| formula | space group | method | shear modulus [GPa] | Young's modulus [GPa] |
|---|---|---|---|---|
| ScVN2 | Fd-3m | r2SCAN | 180 | 433 |
| Ca2OCl2 | R-3m | r2SCAN+rVV10 | 16 | 41 |
| CoSb2S2O4F12 | P-1 | r2SCAN+U+rVV10 | 8 | 20 |
| Cd2Zn5Fe2S10 | P-4 | r2SCAN+rVV10 | 24 | 62 |
| CuCdSbSe3 | P2_13 | r2SCAN+rVV10 | 3.3 | 9.5 |
| Li8Zn2Ni6O15 | I4/mmm | r2SCAN | 92.6 | 230 |
| B6As | Cmcm | r2SCAN+rVV10 | 181 | 414 |
| Mg9Nb7O24 | R3 | r2SCAN | 82 | 213 |
| Mn3CrSe6 | R-3 | r2SCAN | 26 | 67 |
| RbK5Si6B18 | P3m1 | r2SCAN | 86.9 | 201 |
| ZrFe3Si2 | P6/mmm | r2SCAN | 100 | 247 |
| CrReO4 | C2/m | r2SCAN+U | 120 | 309 |
| Zr3TiO6 | R3 | r2SCAN | 61 | 166 |
| FeCo2Pd2Pt | Amm2 | r2SCAN | 61 | 166 |
| RbLuSb2O7 | Ima2 | r2SCAN | 82 | 207 |
| CsSnI3 | Pnma | r2SCAN | 7 | 19 |
| MoFeBe | Imma | r2SCAN | 117 | 293 |
| Ba3SnTe | Pnma | r2SCAN | 13 | 33 |
| MnV11N6H2 | Cm | r2SCAN | 144 | 364 |
| CaMn3O4 | I-42m | r2SCAN | 22 | 61 |
| TaOsC | P3 | PBEsol | 176.5 | 452 |
| MgSn18S41 | P1 | r2SCAN+rVV10 | 15 | 37 |
| NiFe4W3O16 | C2 | r2SCAN+U | 74 | 195 |
| CsTlFeCrVO5(PO4) | C2/m | r2SCAN+U | 23 | 57 |
| ordered TiFeCoSn0.5Ge0.5 | P-4m2 | r2SCAN | 101 | 251 |
| Mg2MnNi3 | R-3m | r2SCAN | 62 | 157 |
| Pt2ZnGa | I4/mmm | r2SCAN | 50.5 | 139 |
| B2 TiZn | Pm-3m | r2SCAN | 60 | 155 |
| K2AgHgAsSe | P-3m1 | r2SCAN+rVV10 | 20 | 50 |
| RbPO3 | P2_1/c | r2SCAN | 15 | 38 |
| CuAl2O4 | C2/m | r2SCAN+U+rVV10 | 38 | 101 |
| TiTa2FeCoGeC3 | P4mm | r2SCAN | 133 | 334 |